1. hydroxylated monoclinic ZrO2(-111), with 4.5 bridging OH per nm², surface Zr atom (bonded to 6 O, and to S of the adsorbate; 1.6 Å below the adsorbate-free surface's top heavy atom) beside intact adsorbed MeSH, coverage 0.75 per nm²: r2SCAN on r2SCAN+rVV10 geometries (remark: at best metastable, as a reacted form is lower) ground-state partial charge on Zr from Bader analysis 2.62 e, final-state Bader charge of Zr, including the core-hole charge 2.66 e